Calculated properties

We ran optB88-vdW//rev-vdW-DF2 on the H-transfer step from adsorbed CH<sub>3</sub>CHCHC to the Rh(100) surface, CH<sub>3</sub>CHCHC* → CH<sub>2</sub>CHCHC* + H* (remark: the same calculation in rev-vdW-DF2 missed its lab check) and found that its activation energy (E<sub>a</sub>) relative to the adsorbed reactant state is 0.67 eV.